DFT results

| Crystal | Symmetry | Method | Occupation n_5s per In atom | Normalized first moment of the occupied In 5s projected density of states about E$_{F}$ [eV] | Occupation n_5p per In atom | Normalized first moment of the occupied In 5p projected density of states about E$_{F}$ [eV] |
|---|---|---|---|---|---|---|
| LaMgAg$_{2}$In$_{2}$ intermetallic | P$\bar{3}$m1 | DFT-r2SCAN | 1.4 | -5.64 | 2.7 | -2.05 |